Formula & Space group & Case & Theory & Remark & Mean electron effective mass [m_e] \\
\hline
K3 Se1 Ta1 Te3 & R3m & - & r2SCAN & - & 1.00 \\
Ga2Al3N5 & Imm2 & +2.25% shear strain between [001] and [100] & mBJ & - & 0.30 \\
B4 Bi1 P3 & I-42m & - & HSE06 & - & 0.22 \\
Br5 Cl1 Cs2 Hf1 & I4mm & on the lattice of Cs2TiClBr5 & r2SCAN & doubtful & 1.49 \\
Sb2 Sc4 Se1 Sn1 & I-42m & - & PBEsol & doubtful & 1.34 \\
As4 S3 Se2 & C2/c & -3.6% uniaxial strain along [100] & rev-vdW-DF2 & - & 0.55 \\
Cd1 Mg7 S6 Se2 & P3m1 & - & r2SCAN+rVV10 & - & 0.32 \\
Hf2 N2 O1 & C2/m & -2% biaxial strain in the (001) plane & r2SCAN & - & 1.63 \\